## Rh2Al2Si in P-3m1, on the lattice of Co2Al2Si
GGA-PBEsol results
incompressibility: 333 GPa